DFT results

formula; symmetry; system; theory; E_surf [J m⁻²]; measured
SrAuAl4Ge2; R-3m, No. 166; (10-14) surface, Al-terminated, with Al and Ge beneath; r2SCAN meta-GGA; 0.8; -
MgAl2; I41/amd; (101) surface, ending in Mg over Al, Mg and Al; r2SCAN meta-GGA; 0.9; -
palmierite-type Ba3Nb2O8; -; (10-11) surface, terminated by half a plane of Ba, with Ba and O beneath; r2SCAN meta-GGA; 0.6; -
YbPb; P4/mmm, No. 123; (001) surface, terminated by half a plane of Yb, with Pb beneath; r2SCAN meta-GGA; 1.0; -
DyCoGa5; P4/mmm, No. 123; (100) surface, terminated by half a plane of Ga, with DyCoGa2 beneath; r2SCAN meta-GGA; 1.4; -
Ba5LaS6; C2/m, No. 12; (131) surface, S-terminated, with Ba5LaS4 beneath; r2SCAN+rVV10; 0.5; -
GeV4Se8; I-4m2, No. 119; (110) surface, terminated by 2 Se, with 2 Se and 2 V beneath; r2SCAN meta-GGA; 0.2; -
CaSn; Cmcm; (001) surface, ending in half a plane of CaSn over CaSn; r2SCAN meta-GGA; 0.7; -
NbAu2; P6/mmm; (10-10) surface, ending in Au over Nb; r2SCAN meta-GGA; 2.1; -
Ba3P4; Fdd2, No. 43; (010) surface, BaP-terminated, with BaP2 beneath; r2SCAN+rVV10; 0.6; -
Ca2NbN3; C2/c, No. 15; (20-1) surface, N-terminated, with Ca2NbN beneath; r2SCAN meta-GGA; 0.7; -
LaNiBi; F-43m; (100) surface, ending in half a plane of Ni over LaBi; r2SCAN meta-GGA; 0.8; -
ordered W0.75Mo0.25; Fm-3m, No. 225; (111) surface, terminated by half a plane of Mo, with W beneath; r2SCAN meta-GGA; 3.8; -
delafossite CuRhO2; R-3m, No. 166; (01-15) surface, terminated by half a plane of Cu, with RhO2 beneath; r2SCAN meta-GGA; 1.6; -
NaDySe2; R-3m, No. 166; (10-11) surface, terminated by half a plane of Na, with Se beneath; r2SCAN+rVV10; 0.8; -
ordered Rb0.5Li0.5Br; Cmcm, No. 63; (001) surface, terminated by half a plane of Br, with RbLiBr beneath; r2SCAN+rVV10; 0.3; -
gallogermanate bromide sodalite (Na4Ga3Ge3O12Br); -; (110) surface, terminated by half a plane of Na2O2Br, with GaGe beneath; r2SCAN meta-GGA; 0.7; -
9R-BaMnO3; -; (10-11) surface, terminated by half a plane of BaO, with Ba beneath; r2SCAN+U; 0.9; -
SnPO3F; P21/c, No. 14; (010) surface, OF-terminated, with Sn beneath; r2SCAN+rVV10; 0.2; -
Fe2MoAl; Fm-3m, No. 225; (100) surface, terminated by half a plane of Fe, with MoAl beneath; r2SCAN meta-GGA; 2.8; -
Ca5Cu6O12; P2/c; (001) surface, ending in half a plane of Cu over O and Ca; r2SCAN meta-GGA; 1.3; -
Ba3(AsO4)2; R-3m, No. 166; (01-12) surface, O-terminated, with Ba beneath; r2SCAN meta-GGA; 0.8; -
SrCdGe; Pnma, No. 62; (001) surface, Sr-terminated, with Ge beneath; r2SCAN meta-GGA; 0.8; -
NdCuGe2; Cmcm, No. 63; (001) surface, NdCuGe2-terminated, with NdCuGe2 beneath; r2SCAN meta-GGA; 0.9; -
Ca2ZnSbN; P4/mmm, No. 123; (101) surface, terminated by half a plane of CaZn, with CaSbN beneath; r2SCAN meta-GGA; 0.6; -
body-centered cubic Au; -; (100) surface, terminated by half a plane of Au, with Au beneath; r2SCAN meta-GGA; 1.1; Au (Fm-3m): mean surface energy 1.41 J/m² (at melting point, in vacuum, zero creep)
CaNiGe; P4/nmm; (001) surface, ending in Ca over Ge; r2SCAN meta-GGA; 0.5; -
scheelite-type SrMoO4; I41/a, No. 88; (112) surface, O-terminated, with O beneath; r2SCAN meta-GGA; 0.6; -
ZrNi2; Fd-3m, No. 227; (110) surface, terminated by half a plane of Ni, with ZrNi beneath; r2SCAN meta-GGA; 2.2; -
CaAu2; Imma, No. 74; (001) surface, Ca-terminated, with 2 Au beneath; r2SCAN meta-GGA; 0.9; -
Y2BiSb; R-3m, No. 166; (10-14) surface, Y2BiSb-terminated, with Y2BiSb beneath; r2SCAN+rVV10; 0.7; -
CrRhSnO6; P42nm, No. 102; (100) surface, terminated by 3 O, with CrRhSn beneath; r2SCAN meta-GGA; 1.4; -